## diamond cubic Si (Fd-3m), nitrogen substitutional next to a carbon substitutional, net spin 1 μB at charge 0 and 0 μB at charge -1
HSE06 + one-dimensional multiphonon theory results
remark: other routes probably dominate; such values missed their lab check badly, and real capture can be far faster
σn (direct multiphonon, 300 K, q = 0): 8.2e-19 cm²
σn (direct multiphonon, 150 K, q = 0): 1.7e-19 cm²
σn (direct multiphonon, 450 K, q = 0): 3.6e-18 cm²
direct multiphonon rate coefficient for electron capture at T = 300 K into the defect with initial charge q = 0: 1.7e-11 cm³/s
local Arrhenius activation energy of the electron-capture cross-section σn at about 300 K, trap charge 0 before capture: 0.08 eV

## 4H-SiC (P6_3mc), interstitial fluorine atom next to a silicon vacancy defect, on the quasi-cubic site of Si, net spin 2 μB at charge -1 and 1 μB at charge -2
DD-r2SCAN + one-dimensional multiphonon theory with HSE06 coupling results
remark: the spin is unsure; from an extrapolated curve; such values missed their lab check badly, and real capture can be far faster
σn (direct multiphonon, 300 K, q = -1): 1.8e-18 cm²

## wurtzite GaN (P6_3mc), nitrogen vacancy defect next to oxygen replacing nitrogen, net spin 0 μB at charge +2 and 1 μB at charge +1, in a metastable form at charge +2
r2SCAN + one-dimensional multiphonon theory with HSE06 coupling results
remark: the pair isn't bound at some charges; such values missed their lab check badly, and real capture can be far faster
σn (direct multiphonon, 300 K, q = +2): 6.3e-14 cm²

## wurtzite AlN (P6_3mc), iridium replacing aluminum, net spin 2 μB at charge 0 and 3 μB at charge -1
DD-r2SCAN + one-dimensional multiphonon theory with HSE06 coupling results
remark: depends on where the coupling is taken; such values missed their lab check badly, and real capture can be far faster
σn (direct multiphonon, 300 K, q = 0): 4.2e-23 cm²

## wurtzite ZnO, zinc–oxygen divacancy, net spin 1 μB at charge +1 and 0 μB at charge 0
HSE06 + one-dimensional multiphonon theory results
remark: other routes probably dominate; such values missed their lab check badly, and real capture can be far faster
σn (direct multiphonon, 300 K, q = +1): 5e-20 cm²
σn (direct multiphonon, 150 K, q = +1): 3.7e-21 cm²
σn (direct multiphonon, 450 K, q = +1): 3.4e-19 cm²
direct multiphonon rate coefficient for electron capture at T = 300 K into the defect with initial charge q = +1: 1.2e-12 cm³/s
local Arrhenius activation energy of the electron-capture cross-section σn at about 300 K, trap charge +1 before capture: 0.12 eV

## zinc-blende GaAs (F-43m), Si on As's site next to a vacancy of Ga, net spin 0 μB at charge 0 and 1 μB at charge -1
HSE06 + one-dimensional multiphonon theory results
remark: it has rearranged away from the named sites; the same atoms are lower as another defect; one charge is never the lowest (negative U); one vibration describes it poorly; such values missed their lab check badly, and real capture can be far faster
σn (direct multiphonon, 300 K, q = 0): 6.9e-17 cm²
σn (direct multiphonon, 150 K, q = 0): 4.7e-17 cm²
σn (direct multiphonon, 450 K, q = 0): 8.9e-17 cm²
direct multiphonon rate coefficient for electron capture at T = 300 K into the defect with initial charge q = 0: 3.3e-09 cm³/s
local Arrhenius activation energy of the electron-capture cross-section σn at about 300 K, trap charge 0 before capture: 0.02 eV

## zincblende Si0.5Ge0.5, interstitial hydrogen atom next to a silicon vacancy defect, an ordered alloy, net spin 2 μB at charge -1 and 1 μB at charge -2
HSE06 + one-dimensional multiphonon theory results
remark: the spin is unsure; from an extrapolated curve; such values missed their lab check badly, and real capture can be far faster
σn (direct multiphonon, 300 K, q = -1): 1.3e-16 cm²
σn (direct multiphonon, 150 K, q = -1): 4.8e-17 cm²
σn (direct multiphonon, 450 K, q = -1): 1.9e-16 cm²
direct multiphonon rate coefficient for electron capture at T = 300 K into the defect with initial charge q = -1: 2.7e-09 cm³/s
local Arrhenius activation energy of the electron-capture cross-section σn at about 300 K, trap charge -1 before capture: 0.03 eV

## bixbyite In2O3 (Ia-3), N on O's site next to interstitial H, net spin 1 μB at charge +1 and 0 μB at charge 0, in a metastable form at charge +1
HSE06 + one-dimensional multiphonon theory results
remark: one charge is never the lowest (negative U); the host also self-traps holes; from an extrapolated curve; such values missed their lab check badly, and real capture can be far faster
direct non-radiative multiphonon capture cross-section for holes at 300 K, defect initially in charge state 0: 4.5e-15 cm²
direct non-radiative multiphonon capture cross-section for holes at 150 K, defect initially in charge state 0: 6.9e-15 cm²
direct non-radiative multiphonon capture cross-section for holes at 450 K, defect initially in charge state 0: 3.4e-15 cm²
Cp (300 K, direct multiphonon capture, defect charge q = 0 before capture): 2.4e-08 cm³/s
activation energy of the hole capture cross section near 300 K for charge state 0: -0.02 eV

## hafnon (HfSiO4), fluorine replacing oxygen, net spin 1 μB at charge 0 and 0 μB at charge -1
r2SCAN + one-dimensional multiphonon theory with HSE06 coupling results
remark: one charge is never the lowest (negative U); near or past the s-wave limit, so it only shows fast capture; such values missed their lab check badly, and real capture can be far faster
σn (direct multiphonon, 300 K, q = 0): 7.6e-15 cm²

## beta-Ga2O3 (C2/m), gallium vacancy defect next to fluorine replacing oxygen, on the Ga site with 4 O neighbours at a mean 1.84 Å and the O site with 3 Ga neighbours at a mean 1.91 Å, net spin 3 μB at charge +1 and 2 μB at charge 0, in a metastable form at charge 0
r2SCAN + one-dimensional multiphonon theory with HSE06 coupling results
remark: the spin is unsure; the host also self-traps holes; from an extrapolated curve; other routes probably dominate; such values missed their lab check badly, and real capture can be far faster
direct non-radiative multiphonon capture cross-section for holes at 300 K, defect initially in charge state 0: 1.4e-19 cm²

## cubic Y2O3, nickel replacing yttrium, on the Y site with 6 O neighbours at a mean 2.28 Å, net spin 1 μB at charge 0 and 2 μB at charge -1
DD-r2SCAN + one-dimensional multiphonon theory with HSE06 coupling results
remark: the carrier changes its orbital on the way; the host also self-traps holes; from an extrapolated curve; such values missed their lab check badly, and real capture can be far faster
direct non-radiative multiphonon capture cross-section for holes at 300 K, defect initially in charge state -1: 1.7e-15 cm²

## diamond-cubic Ge, tungsten substitutional, net spin 2 μB at charge 0 and 1 μB at charge -1
HISS + one-dimensional multiphonon theory with HSE06 coupling results
remark: the spin is unsure; other routes probably dominate; such values missed their lab check badly, and real capture can be far faster
σn (direct multiphonon, 300 K, q = 0): 1.6e-19 cm²

## α-quartz SiO2 (P3_221), interstitial sodium atom next to hafnium replacing silicon, net spin 0 μB at charge +1 and 1 μB at charge 0
r2SCAN + one-dimensional multiphonon theory with HSE06 coupling results
remark: one charge is never the lowest (negative U); from an extrapolated curve; near or past the s-wave limit, so it only shows fast capture; such values missed their lab check badly, and real capture can be far faster
σn (direct multiphonon, 300 K, q = +1): 5.3e-13 cm²

## ordered Hf0.5Zr0.5O2 (Pc), interstitial hydrogen atom next to carbon replacing oxygen, on the O site with 2 Hf + 1 Zr neighbours at a mean 2.11 Å, net spin 1 μB at charge +2 and 0 μB at charge +1, in a metastable form at charge +1
DD-r2SCAN + one-dimensional multiphonon theory with HSE06 coupling results
remark: it has rearranged away from the named sites; one charge is never the lowest (negative U); the host also self-traps holes; depends on where the coupling is taken; such values missed their lab check badly, and real capture can be far faster
direct non-radiative multiphonon capture cross-section for holes at 300 K, defect initially in charge state +1: 7.8e-23 cm²

## InGaZnO4 (indium gallium zinc oxide) (P2/m), tungsten replacing indium next to tin replacing indium, with its cations ordered, on the In site with 6 O neighbours at a mean 2.19 Å and the In site with 6 O neighbours at a mean 2.19 Å, net spin 1 μB at charge +3 and 2 μB at charge +2, in a metastable form at charge +2
HISS + one-dimensional multiphonon theory with HSE06 coupling results
remark: the pair isn't bound at some charges; the carrier changes its orbital on the way; from an extrapolated curve; near or past the s-wave limit, so it only shows fast capture; such values missed their lab check badly, and real capture can be far faster
σn (direct multiphonon, 300 K, q = +3): 3.1e-13 cm²

## zincblende GaP (F-43m), nickel replacing gallium, net spin 2 μB at charge -1 and 1 μB at charge -2
DD-r2SCAN + one-dimensional multiphonon theory with HSE06 coupling results
remark: other routes probably dominate; such values missed their lab check badly, and real capture can be far faster
σn (direct multiphonon, 300 K, q = -1): 1.4e-21 cm²

## rutile SnO2, vanadium replacing tin, net spin 0 μB at charge +1 and 1 μB at charge 0
r2SCAN + one-dimensional multiphonon theory with HSE06 coupling results
remark: other routes probably dominate; depends on where the coupling is taken; such values missed their lab check badly, and real capture can be far faster
σn (direct multiphonon, 300 K, q = +1): 2.1e-16 cm²

## periclase (MgO), nitrogen replacing oxygen, net spin 0 μB at charge +3 and 1 μB at charge +2
HISS + one-dimensional multiphonon theory with HSE06 coupling results
remark: it has rearranged away from the named sites; a lower electronic state was found; one charge is never the lowest (negative U); the carrier changes its orbital on the way; one vibration describes it poorly; from an extrapolated curve; other routes probably dominate; such values missed their lab check badly, and real capture can be far faster
σn (direct multiphonon, 300 K, q = +3): 5.6e-15 cm²

## zinc-blende GaSb (F-43m), O on Sb's site, net spin 1 μB at charge 0 and 0 μB at charge -1, in a metastable form at charge -1
DD-r2SCAN + one-dimensional multiphonon theory with HSE06 coupling results
remark: one charge is never the lowest (negative U); from an extrapolated curve; such values missed their lab check badly, and real capture can be far faster
direct non-radiative multiphonon capture cross-section for holes at 300 K, defect initially in charge state -1: 7.5e-15 cm²

## β-Si3N4 (P6_3/m), interstitial oxygen atom next to phosphorus replacing silicon, net spin 1 μB at charge 0 and 0 μB at charge -1
HSE06 + one-dimensional multiphonon theory results
remark: it has rearranged away from the named sites; other routes probably dominate; such values missed their lab check badly, and real capture can be far faster
direct non-radiative multiphonon capture cross-section for holes at 300 K, defect initially in charge state -1: 9.2e-15 cm²
direct non-radiative multiphonon capture cross-section for holes at 450 K, defect initially in charge state -1: 8e-15 cm²
Cp (300 K, direct multiphonon capture, defect charge q = -1 before capture): 1.1e-07 cm³/s
activation energy of the hole capture cross section near 300 K for charge state -1: -0.01 eV

## zincblende ZnS, chromium replacing zinc, net spin 3 μB at charge +1 and 4 μB at charge 0
r2SCAN + one-dimensional multiphonon theory with HSE06 coupling results
remark: from an extrapolated curve; such values missed their lab check badly, and real capture can be far faster
direct non-radiative multiphonon capture cross-section for holes at 300 K, defect initially in charge state 0: 3.2e-16 cm²

## monoclinic HfO2 (P2_1/c), oxygen vacancy defect next to yttrium replacing hafnium, on the O site with 3 Hf neighbours at a mean 2.08 Å, net spin 1 μB at charge 0 and 0 μB at charge -1
r2SCAN + one-dimensional multiphonon theory with HSE06 coupling results
remark: other routes probably dominate; depends on where the coupling is taken; such values missed their lab check badly, and real capture can be far faster
σn (direct multiphonon, 300 K, q = 0): 2.9e-16 cm²

## alpha-Al2O3 (R-3c), C on Al's site next to a vacancy of O, net spin 0 μB at charge +3 and 1 μB at charge +2, in a metastable form at charge +2
r2SCAN + one-dimensional multiphonon theory with HSE06 coupling results
remark: it has rearranged away from the named sites; one charge is never the lowest (negative U); an unsure charge correction; the repulsion is overstated; such values missed their lab check badly, and real capture can be far faster
direct non-radiative multiphonon capture cross-section for holes at 300 K, defect initially in charge state +2: 6.6e-24 cm²

## anatase TiO2 (I41/amd), Co on Ti's site, net spin 1 μB at charge 0 and 2 μB at charge -1, in a metastable form at charge -1
HISS + one-dimensional multiphonon theory with HSE06 coupling results
remark: the same atoms are lower as another defect; a lower electronic state was found; the host also self-traps holes; other routes probably dominate; such values missed their lab check badly, and real capture can be far faster
direct non-radiative multiphonon capture cross-section for holes at 300 K, defect initially in charge state -1: 9.2e-17 cm²